Q: What does rev-vdW-DF2//r²SCAN+rVV10 give for the reaction SiH3Cl(g) → SiH2Cl* + H* (dissociative adsorption) at the two atoms of one dimer (bare Si and bare Si) on otherwise chlorine-terminated Si(001)-2×1 surface (2.36 nm² cell) (remark: not checked against measurements)?
A: The reactant adsorption energy (negative if bound) is -0.65 eV and the product energy relative to the isolated reactants is -2.27 eV.

Q: What does r²SCAN+rVV10 give for the etch step (*O)2SiF2 + HF(g) → (*O)SiF3 + *OH (HF breaking the Si-O back bond; once the site has reacted with 1 HF) on a-SiO₂ with 4.1 OH/nm² (at a site where one Si atom starts bonded to F at 1.57, F at 1.57, O at 1.61, O at 1.61 Å, 1.45 nm² cell) (remark: not checked against measurements; one patch of a glass that a learned potential made; one site of one small amorphous model; the surface is metastable, as it has a lower form)?
A: The adsorption energy before reaction (negative if bound) is -0.76 eV, the ΔE_rxn (separated reactants → product) is -0.60 eV and the ΔE_rxn (separated reactants → product, most favourable site found) is -0.66 eV.